DFT results

When rhombohedral Ba₃NiO₄ in R-3c is calculated with SCAN+rVV10, the largest atomic spin magnetic moment is 1.361 μB.
When a film with its surfaces parallel to the (100) planes of Na₃CrO₄ (approximately 10 Å thick, indexed in the ordered unit cell, with S on the outermost O sites) is calculated with MS-B86bl, the largest atomic spin magnetic moment is 1.071 μB.